| crystal | space group | system | method | remark | result |
|---|---|---|---|---|---|
| CeTe2 (cerium ditelluride) | No. 129 | neutral tellurium vacancy (VTe) (8-fold site), 24-atom simulation cell | PBEsol | doubtful | density of states within about 0.4 eV of the Fermi energy 2.960 states/eV per atom; total spin moment ms of the cell 5.79 Bohr magnetons |
| Ca-Zn-Al-Sn compound Ca3ZnAl3Sn2 | No. 157 | germanium atom occupying a tin lattice site (GeSn), 1 of 12 replaced | PET-MAD-S 1.6 (machine-learned potential) | - | substitution energy -0.20 eV |
| PoSbBr | No. 156 | freestanding sheet, 4L | rVV10 | - | cleaving energy 0.73 J m-2 |
| W-Ir-In compound WIr2In | No. 123 | (110) facet, film thickness 16.1 Å | PBEsol | - | density of states within about 0.2 eV of the Fermi energy 0.508 states/eV per atom |